compound	case	functional	remark	result
N$_{2}$H$_{4}$* → NH$_{2}$NH* + H* on Cp-precovered Ir(111) (1.9 Cp/nm²)	periodic surface cell of 1.61 square nanometres	rev-vdW-DF2	this method missed its lab check on clean surfaces' barriers; the layer has a lower arrangement that the search missed	activation energy from the adsorbed reactant 0.80 eV; reverse barrier referenced to the products adsorbed separately 1.02 eV
the reaction Ru(CH2CHCHCH2)(PhEt)* → Ru(PhEt)* + CH2CHCHCH2* on Ru(0001) precovered with 7.5 NH per nm²	1.59 nm² cell, PhEt: ethylbenzene	RPBE//rev-vdW-DF2	an adsorbate's ring lies on the surface, and has nearly left its metal; the layer has a lower arrangement that the search missed; the barrier may be far too high, as the path may not begin at the reactant's lowest pose; a lower path may have been missed; only an estimate, as no saddle converged; the reactant is unbound in this method, so this means little	activation energy from the adsorbed reactant 1.24 eV
dissociation of adsorbed H$_{2}$ into 2 H adatoms on Mo(110) with NH preadsorbed at 12.5 nm⁻²	periodic surface cell of 1.12 square nanometres	r²SCAN+rVV10//rev-vdW-DF2	the same calculation in rev-vdW-DF2 missed its lab check on clean surfaces' barriers; the top lies below the separated reactants or products	activation energy from the adsorbed reactant -0.05 eV; reverse barrier referenced to the products adsorbed separately 0.79 eV; apparent activation energy relative to the gas-phase reactant -0.17 eV
splitting of surface-bound HfNF$_{2}$ into surface-bound HfF$_{2}$ and one nitrogen adatom on the hafnium/nitrogen-terminated (100) face of HfN	-	RPBE//rev-vdW-DF2	the saddle has no imaginary mode on a rigid slab; a much lower path may exist	activation energy from the adsorbed reactant 2.68 eV
splitting of AlH(CH$_{3}$)* into AlH* + CH$_{3}$* on the mixed aluminum/ruthenium-terminated RuAl(110) surface	-	RPBE//rev-vdW-DF2	-	activation energy from the adsorbed reactant 1.87 eV
PF$_{3}$* → PF$_{2}$* + F* on Rh(100)	-	RPBE//rev-vdW-DF2	-	activation energy from the adsorbed reactant 1.09 eV; apparent activation energy relative to the gas-phase reactant -0.17 eV
Al(CH$_{3}$CH(CH$_{2}$)CH$_{3}$)2F* → Al(CH$_{3}$CH(CH$_{2}$)CH$_{3}$)2* + F* on the Al-terminated Ni$_{2}$Al$_{3}$(10-11) surface	-	r²SCAN+rVV10//rev-vdW-DF2	the same calculation in rev-vdW-DF2 missed its lab check	activation energy from the adsorbed reactant 0.68 eV; apparent activation energy relative to the gas-phase reactant -1.61 eV
reaction Ti(N(CH3)2)3(Cp)* → Ti(N(CH3)2)2(Cp)* + N(CH3)2* on Si-terminated TiSi(210) (axes b < c < a)	-	RPBE//rev-vdW-DF2	the reactant is unbound in this method, so this means little	activation energy from the adsorbed reactant 0.94 eV
the reaction Cu(P(CH3)3)(acac)* → Cu(acac)* + P(CH3)3* on Al/Cu-terminated θ-CuAl2(101)	acac: acetylacetonate	r²SCAN+rVV10//rev-vdW-DF2	the same calculation in rev-vdW-DF2 missed its lab check	activation energy from the adsorbed reactant 0.35 eV; apparent activation energy relative to the gas-phase reactant -2.69 eV
reaction SiH3CH3* → CH3* + SiH3* on Ni-terminated δ-Ni2Si(100) (axes b < a < c) precovered with 13.4 Si per nm²	periodic surface cell of 1.05 square nanometres	optB88-vdW//rev-vdW-DF2	the same calculation in rev-vdW-DF2 missed its lab check on clean surfaces' barriers; the surface itself rearranges	activation energy from the adsorbed reactant 1.67 eV; reverse barrier referenced to the products adsorbed separately 2.84 eV; apparent activation energy relative to the gas-phase reactant 1.22 eV
reaction ZrCp2Cl2* → ZrCpCl2* + (Cp)* on Al-terminated D023-ZrAl3(110)	-	r²SCAN+rVV10//rev-vdW-DF2	the same calculation in rev-vdW-DF2 missed its lab check; DFT didn't follow the whole path	activation energy from the adsorbed reactant 1.30 eV; apparent activation energy relative to the gas-phase reactant 0.26 eV
CH$_{3}$CH(CH$_{3}$)NC(CH$_{3}$)NC(CH$_{3}$)CH$_{3}$* → CH$_{3}$CH(CH$_{2}$)NC(CH$_{3}$)NC(CH$_{3}$)CH$_{3}$* + H* on the Al-terminated NiAl(100) surface	-	rev-vdW-DF2	this method missed its lab check	activation energy from the adsorbed reactant 1.12 eV; apparent activation energy relative to the gas-phase reactant -2.44 eV
elementary step SiHI$_{2}$* → SiI$_{2}$* + H* at the Si/Ti-terminated (0001) surface of Ti$_{5}$Si$_{3}$	-	optB88-vdW//rev-vdW-DF2	the same calculation in rev-vdW-DF2 missed its lab check; the program warned about an electronic state	activation energy from the adsorbed reactant 0.32 eV
reaction Co(acac)2* → Co(acac)* + acac* on Si-terminated CoSi2(111) precovered with 8.1 H per nm²	1.49 nm² cell, acac: acetylacetonate	RPBE//rev-vdW-DF2	the layer has a lower arrangement that the search missed; DFT didn't follow the whole path; the reactant is unbound in this method, so this means little	activation energy from the adsorbed reactant 0.47 eV
TaI$_{5}$* → TaI$_{4}$* + I* over Al-terminated Al$_{3}$Ta(110) in the presence of 3.6 CH$_{3}$CH(CH$_{2}$)CH$_{3}$ per nm²	periodic surface cell of 1.4 square nanometres	r²SCAN+rVV10//rev-vdW-DF2	the same calculation in rev-vdW-DF2 missed its lab check on clean surfaces' barriers; the layer rearranges into a higher form than its reference, and a lower one may exist; the top lies below the separated reactants or products	activation energy from the adsorbed reactant -0.01 eV
reaction Zr(cyclo[C(CH2)CHCHCHCH])* → Zr* + cyclo[C(CH2)CHCHCHCH]* on Si-terminated ZrSi2(021) (axes c < a < b)	-	r²SCAN+rVV10//rev-vdW-DF2	the same calculation in rev-vdW-DF2 missed its lab check; a much lower path may exist	activation energy from the adsorbed reactant 2.57 eV